Calculated properties

* amorphous form of InGaZnO$_{4}$, Ga atom (bonded to 4 O at 1.79 to 1.88 Å), quenched structure 1, no defects: r2SCAN meta-GGA (remark: such values missed their lab check; a learned potential made the glass; the sign means little, as η is near 1) quadrupole interaction constant C_Q of the ⁷¹Ga nucleus -21.4 MHz, electric-field-gradient (EFG) asymmetry η 0.92
* amorphous In-Ga-Zn oxide (In:Ga:Zn = 2:2:1), Ga atom (bonded to 4 O; 4.00 Å from the defect) at interstitial H (charge +1; as a hydroxyl; nearest metals Ga at 2.3 Å, Ga at 2.5 Å, Zn at 2.6 Å, In at 2.7 Å and Zn at 3.2 Å): LAK on r2SCAN geometries (remark: such values missed their lab check; a learned potential made the glass) quadrupole interaction constant C_Q of the ⁷¹Ga nucleus -10.9 MHz
* amorphous Ga2O3, Ga atom (bonded to 5 O at 1.82 to 2.23 Å), defect-free, quenched sample 1: r2SCAN with semicore states (remark: such values missed their lab check; a learned potential made the glass; the sign means little, as η is near 1) quadrupole interaction constant C_Q of the ⁷¹Ga nucleus -12.0 MHz
* amorphous phase of In-Ga-Zn-O with 3:1:2 cation stoichiometry, Ga atom (bonded to 5 O; 2.41 Å from the defect) at interstitial H (charge +1; as a hydroxyl; nearest metals Zn at 2.3 Å, Ga at 2.4 Å, Zn at 2.7 Å, In at 2.8 Å and Ga at 2.9 Å): LAK on r2SCAN geometries (remark: such values missed their lab check; a learned potential made the glass) quadrupole interaction constant C_Q of the ⁷¹Ga nucleus -15.3 MHz
* amorphous phase of In-Ga-Zn-O with 4:2:3 cation stoichiometry, Ga atom (bonded to 4 O at 1.81 to 1.92 Å) (the higher in coupling of 2 such), quenched structure 4, no defects: HSE06 on r2SCAN geometries (remark: such values missed their lab check; a learned potential made the glass) quadrupole interaction constant C_Q of the ⁷¹Ga nucleus 21.0 MHz
* amorphous In-Ga oxide (In:Ga = 1:1), Ga atom (bonded to 4 O at 1.82 to 1.92 Å), defect-free, quenched sample 2: HSE06 on r2SCAN geometries (remark: such values missed their lab check; a learned potential made the glass) quadrupole interaction constant C_Q of the ⁷¹Ga nucleus 18.7 MHz
* amorphous In-Ga-Zn oxide (In:Ga:Zn = 1:3:2), Ga atom (bonded to 4 O; 3.96 Å from the defect) at an O vacancy (charge 0; the missing O was bonded to 2 Ga and 1 Zn; nearest metals Ga at 1.5 Å, Ga at 1.8 Å, Zn at 2.7 Å, Ga at 3.4 Å and Zn at 3.5 Å): HSE06 on r2SCAN geometries (remark: such values missed their lab check; a learned potential made the glass) quadrupole interaction constant C_Q of the ⁷¹Ga nucleus -25.1 MHz
* amorphous GaZnO_x (Ga/Zn = 5/1), Ga atom (bonded to 4 O; 3.32 Å from the defect) at an O vacancy holding one H (charge -1; as H on metal; the missing O was bonded to 3 Ga; nearest metals Ga at 1.5 Å, Ga at 1.7 Å, Ga at 1.9 Å, Ga at 3.3 Å and Ga at 3.5 Å): r2SCAN meta-GGA (remark: such values missed their lab check; a learned potential made the glass; metals trap two of the electrons, and in HSE06 such forms are almost never as stable as charge +1) quadrupole interaction constant C_Q of the ⁷¹Ga nucleus 23.8 MHz, electric-field-gradient (EFG) asymmetry η 0.36
* amorphous phase of In-Ga-Zn-O with 1:1:2 cation stoichiometry, Ga atom (bonded to 4 O; 4.00 Å from the defect) at an O vacancy holding two H (charge 0; as two H on metals; the missing O was bonded to 3 In and 1 Zn; nearest metals In at 2.1 Å, Zn at 2.3 Å, In at 2.5 Å, In at 2.6 Å and Zn at 3.4 Å): r2SCAN meta-GGA (remark: such values missed their lab check; a learned potential made the glass; includes a lasting rearrangement of the glass) quadrupole interaction constant C_Q of the ⁷¹Ga nucleus 15.2 MHz, electric-field-gradient (EFG) asymmetry η 0.11
* amorphous GaZnO_x (Ga/Zn = 2/1), Ga atom (bonded to 4 O; 3.96 Å from the defect) at interstitial H (charge +1; as a hydroxyl; nearest metals Ga at 2.4 Å, Zn at 2.5 Å, Ga at 2.7 Å, Ga at 2.8 Å and Zn at 2.8 Å): r2SCAN meta-GGA (remark: such values missed their lab check; a learned potential made the glass) quadrupole interaction constant C_Q of the ⁷¹Ga nucleus -8.4 MHz, electric-field-gradient (EFG) asymmetry η 0.68
* amorphous phase of In-Ga-Zn-O with 1:2:1 cation stoichiometry, Ga atom (bonded to 4 O at 1.86 to 1.87 Å), quenched structure 4, no defects: r2SCAN meta-GGA (remark: such values missed their lab check; a learned potential made the glass) quadrupole interaction constant C_Q of the ⁷¹Ga nucleus -4.9 MHz, electric-field-gradient (EFG) asymmetry η 0.28